Simulation summary

SiCl4 adsorbed on Ge(100)-(2×1), with one OH and one H on each dimer, and every OH on the same side of the row (coverage 0.78 per nm², intact) was studied in r2SCAN+rVV10 (remark: at best metastable, as a reacted form is lower in r2SCAN+rVV10), where its net Bader charge on the adsorbate equals 0.00 e and its vacuum level shift on adsorption equals 0.72 eV.

Within harmonic transition-state theory on RPBE//rev-vdW-DF2, the reaction Ru(C2H5)Cp(CO)2* + H* → Ru(C2H5)(CO)2* + CpH* on Ru(0001) precovered with 7.5 H per nm² (cell cross-section 1.59 nm^2) (remark: a lower path, on which other bonds change too, may exist; DFT didn't follow the whole path; may be too fast, as any rise to the separated fragments isn't counted) is found to have a log10 of the forward rate constant in s⁻¹ (200 °C, per site at unit coverages) of -3.6, a log10 of the forward rate constant in s⁻¹ (300 °C, per site at unit coverages) of -0.6 and a log10 of the forward rate constant in s⁻¹ (400 °C, per site at unit coverages) of 1.6.

Within transition-state theory with Eckart tunneling on PW6B95-D3(BJ)//ωB97X-D3(BJ), the homogeneous gas-phase protolytic reaction between TaCl5 and CH3OH producing Ta(CH3O)Cl4 and HCl (remark: the same calculation in ωB97M-V missed its lab check on rates; overstated, as the saddle lies below the reactants) is found to have a log10 of the rate constant in cm³ molecule⁻¹ s⁻¹ (100 °C, high-pressure limit) of -13.5, a log10 of the rate constant in cm³ molecule⁻¹ s⁻¹ (200 °C, high-pressure limit) of -13.5, a log10 of the rate constant in cm³ molecule⁻¹ s⁻¹ (300 °C, high-pressure limit) of -13.5 and a log10 of the rate constant in cm³ molecule⁻¹ s⁻¹ (400 °C, high-pressure limit) of -13.5.

The band of the C-C stretch of CH bonded to two C and Ru (mixed with the bend of CH bonded to two C and Ru; the higher in wavenumber of 2 such; one mode per cell) at the reacting site after the step O-H* + Ru(EtCp)(dmpd) → O-Ru(EtCp)* + Hdmpd (dmpd = 2,4-dimethylpentadienyl) on low-cristobalite SiO2(101) (single-silanol coverage: 4.9 nm⁻²) (supercell cross-section 1.6 nm²) was studied in r2SCAN+rVV10 (remark: such values missed their lab check in r2SCAN+rVV10; the product may have lower forms), where its harmonic wavenumber equals 1478 cm-1.

An oxygen divacancy in InGaZnO4 (P2/m) (cation-ordered cell, pair of O sites: 1 Ga + 3 In neighbours, average bond length 2.15 Å, and 1 Ga + 3 In neighbours, average bond length 2.15 Å, M = 1 μB at charge +3, M = 0 μB at charge +2) was studied in DD-r2SCAN (remark: one charge is never the lowest (negative U); such values missed their lab check), where its emission width at 0 K (electron capture at charge +3) equals 0.38 eV and its emission width at 0 K (hole capture at charge +2) equals 0.41 eV.

a 5-layer stack of BN in Ab Ca Ab Ba Ab stacking (sites lettered from the bottom, anions in capitals) was studied in r2SCAN+rVV10 (remark: not checked against measurements), where its conduction band minimum relative to the vacuum above (at M) equals -1.230 eV, its share of the conduction band minimum on layer 1 from the bottom equals 3 %, its share of the conduction band minimum on layer 2 from the bottom equals 13 %, its share of the conduction band minimum on layer 3 from the bottom equals 34 %, its share of the conduction band minimum on layer 4 from the bottom equals 40 % and its share of the conduction band minimum on layer 5 from the bottom equals 11 %.

[Co(OH)3(H2O)]⁻ in aqueous solution (distorted tetrahedral, quartet) was studied in B3LYP-D4/C-PCM with no outer waters, where its O-H bond length of the most positive H equals 0.971 Å, its zero-point energy equals 156.5 kJ/mol and its coordination number of Co equals 4.

Within transition-state theory on optB88-vdW//r2SCAN+rVV10, the reaction O-H* + Hf(NMe2)4 → O-Hf(NMe2)3* + HNMe2 (Hf(NMe2)4 = tetrakis(dimethylamido)hafnium) at a full inhibitor layer of iodoethane (bound by EtI → C2H5* + I*; 1.7 per nm²) on amorphous HfO2 with 6.7 OH/nm² (A = 1.19 nm², P = 10 Pa) (remark: not checked against measurements; crowded by its periodic images; one patch of a glass that a learned potential made; other bonds change too; with estimated vibrations) is found to have a log10 of the net rate per site in s⁻¹, ignoring competing reactions (150 °C) of 4.1, a log10 of the net rate per site in s⁻¹, ignoring competing reactions (250 °C) of 4.1 and a log10 of the net rate per site in s⁻¹, ignoring competing reactions (350 °C) of 4.0.

Within LAK on r2SCAN geometries, an In atom (bonded to 6 O at 2.16 to 2.28 Å) in amorphous mixed oxide of indium, gallium and zinc in the atomic proportions 5:1:3 (defect-free, melt-quenched sample 1) (remark: such values missed their lab check, which had only other elements; a learned potential made the glass) is found to have a quadrupole coupling C_Q of ¹¹⁵In of -143 MHz.

substitutional N at the O site in a-InGaZnO with In:Ga:Zn = 4:2:3 (parent site O, CN = 3: Ga (1.85 Å), In (2.09 Å), In (2.14 Å)) was studied in HSE06 (remark: a learned potential made the glass; not checked against measurements, and a related check on crystals missed; the RPA puts such levels lower in energy; one site in one model; includes a lasting rearrangement of the glass), where its transition level below conduction band (+1/-1) equals 0.76 eV.

C solute at the fcc Rh Σ3 (112)[1-10] STGB (interstitially segregated, 5.65 solute atoms per square nanometre) was studied in LAK + Landauer transport (remark: the same calculation in r2SCAN missed its lab check on pure metals' clean boundaries; the solute changed the boundary's structure; the functionals differ widely on the added resistance; may not be converged), where its specific resistance added to the clean boundary's equals 0.059 fΩ m², its specific resistance equals 0.406 fΩ m², its mean electron reflection probability equals 48.7 % and its Landauer conductance per area equals 1.198 ×10¹⁵ S/m².

Within rev-vdW-DF2, the decomposition of chemisorbed or physisorbed TiNBr2 to surface-bound TiNBr and Br on N/Ti-terminated TiN(100) (remark: this method puts whole depositions too far uphill) is found to have a reaction energy (each species adsorbed separately) of 1.13 eV.

Tricarbonyl(trimethylenemethane)ruthenium adsorbed on a full inhibitor layer of aniline (bound by aniline + OH* → C6H6N* + H2O; 4.5 per nm²), less one molecule per cell, on amorphous Al2O3 with 7.2 OH per nm² (1.11 nm² cell) was studied in transition-state theory on HSE06-D3(BJ)//r2SCAN+rVV10 (remark: not checked against measurements; one patch of a glass that a learned potential made; the slab has a lower form; with estimated vibrations), where its log10 of the rate constant of molecular desorption in s⁻¹ (150 °C) equals 12.5.

the reaction [Cd(H2O)7]²⁺ + C3H3N2⁻ ⇌ [Cd(C3H4N2)(OH)(H2O)4]⁺ + 2 H2O in aqueous solution (ligand, in any protonation state: imidazole) was studied in ωB97M-V/SMD//B3LYP-D4 with 12 explicit outer waters (remark: this method missed its lab check; the method's mean absolute error on like measurements is 1.8 log units), where its log10 of the binding constant at 25 °C equals 10.8 and its standard Gibbs energy of reaction at 25 °C equals -61.5 kJ/mol.

Vacancy-mediated migration of silver in TiAlN2 (I41/amd) (ordered compound, not a random alloy, X_N–V_N pair (X = migrating atom)) was studied in r²SCAN (remark: this method missed its lab check; diffusion in real samples may be far faster), where its activation energy of diffusion with equilibrium vacancies (against N2) equals 6.62 eV.

m-ZrO2 (P21/c) (film constrained in plane to the (111) net of the polar phase, biaxially strained by +1%, in its own energetically favored orientation) was studied in LDA (remark: not checked against measurements), where its theoretical band gap equals 3.89 eV.